DFT results

Q: What does r2SCAN give for the (101) surface of rutile VO2 [P42/mnm] (4.8 Å film)?
A: The E_surf is 1.0 J/m^2.

Q: What does PET-OMat-S (machine-learned potential) give for the (0 0 1) face of Nb₂W [I4/mmm] (film 9.7 angstroms in thickness)?
A: The E_surf is 2.3 J/m^2.

Task: estimate the r2SCAN+D3(BJ) result for the (101̄0) face of Nb₂Cu₃Al [P6₃/mmc] (film 12.8 angstroms in thickness) (remark: doubtful: it includes the strain energy of another functional's geometry).
Answer: E_surf 2.6 J/m^2

Task: estimate the MACE-MPA-0 (machine-learned potential) result for the (0 1 0) face of ScTiGe₄ [Amm2] (film 9.3 angstroms in thickness) (remark: doubtful: the cell's symmetry or starting geometry may have kept it from a lower structure).
Answer: E_surf 1.4 J/m^2

Q: What does r2SCAN give for the (11-20) surface of BaAlSnH [P3m1] (4.6 Å film)?
A: The E_surf is 0.8 J/m^2.

Task: estimate the PET-OMat-S (machine-learned potential) result for the (10-11) surface of Co2Sb3 [R-3c] (7.9 Å film).
Answer: E_surf 1.0 J/m^2

Q: What does HISS give for the (0 0 1) face of ScAu₈Ga₂ [C2/m] (film 19.4 angstroms in thickness) (remark: doubtful: it includes the strain energy of another functional's geometry)?
A: The E_surf is 0.9 J/m^2.

Task: estimate the r2SCAN+SOC result for the (100) surface of AuAg4In [Cmmm] (6.1 Å film).
Answer: E_surf 1.0 J/m^2

Q: What does r2SCAN give for the (1 0 0) face of Mg₃PdCu [Cmcm] (film 4.5 angstroms in thickness)?
A: The E_surf is 1.0 J/m^2.

Q: What does PBEsol give for the (1 1 0) face of CoNi₂Cu₂Al₅ [P4mm] (film 8.2 angstroms in thickness)?
A: The E_surf is 1.6 J/m^2.

Q: What does r2SCAN give for the (10-10) surface of LaScCu4 [P6/mmm] (7.3 Å film)?
A: The E_surf is 1.4 J/m^2.

Task: estimate the r2SCAN result for the (110) surface of GaAlNAs [P2221] (10.7 Å film).
Answer: E_surf 0.4 J/m^2

Q: What does r2SCAN give for the (110) surface of Ag5Cu [P4/mmm] (8.1 Å film)?
A: The E_surf is 1.1 J/m^2.

Q: What does PBEsol give for the (100) surface of Cd4FeOSe4 [I-4] (4.5 Å film)?
A: The E_surf is 0.5 J/m^2.

Q: What does r2SCAN+D3(BJ) give for the (101̄0) face of ScNb₂B₆ [P6/mmm] (film 9.3 angstroms in thickness)?
A: The E_surf is 4.1 J/m^2.

Task: estimate the r2SCAN result for the (010) surface of MgCd4SeTe4 [Cm] (6.8 Å film).
Answer: E_surf 0.3 J/m^2

Q: What does HSE12 give for the (112̄0) face of MgSnF₆ [R3̄] (film 8.0 angstroms in thickness) (remark: doubtful: it includes the strain energy of another functional's geometry)?
A: The E_surf is 0.7 J/m^2.

Q: What does r2SCAN give for the (1 0 0) face of CsCaMnCl₆ [C2] (film 6.9 angstroms in thickness)?
A: The E_surf is 0.2 J/m^2.

Task: estimate the PET-OMat-S (machine-learned potential) result for the (100) surface of Ni7Cu3 [C2/m] (12.3 Å film).
Answer: E_surf 2.2 J/m^2

Q: What does WC give for the (0 1 0) face of Hf₂CrN₃ [Immm] (film 8.9 angstroms in thickness) (remark: doubtful: it includes the strain energy of another functional's geometry)?
A: The E_surf is 1.4 J/m^2.

Q: What does r2SCAN give for the (0 1 0) face of CoAl₂Si₂ [C2/m] (film 7.3 angstroms in thickness)?
A: The E_surf is 1.4 J/m^2.

Q: What does mBEEF give for the (1 1 0) face of RuIr₃ [P4/mmm] (film 9.5 angstroms in thickness) (remark: doubtful: it includes the strain energy of another functional's geometry)?
A: The E_surf is 3.3 J/m^2.

Q: What does PBEsol give for the (0 1 0) face of PdAu₆In₂ [C2/m] (film 6.2 angstroms in thickness)?
A: The E_surf is 1.1 J/m^2.

Task: estimate the PBEsol result for the (0 1 0) face of cementite-type Cr₃C (film 13.2 angstroms in thickness).
Answer: E_surf 3.8 J/m^2